First-principles data

## zircon-type ZrSiO₄, H interstitial neighboring a Si vacancy defect
hybrid DFT (HSE06) results
metastable transition level above valence band (-1/-2): 2.27 eV
metastable transition level below conduction band (-1/-2): 4.18 eV
metastable transition level above valence band (-2/-3): 2.40 eV
metastable transition level below conduction band (-2/-3): 4.05 eV

## orthorhombic CaBi₂Ta₂O₉, Li replacing Ca, growth conditions giving the lowest defect formation energy
r2SCAN with HSE06 band edges results
formation energy with Fermi level at valence band top (charge +1): 1.49 eV
formation energy with Fermi level at valence band top (charge -1): 2.42 eV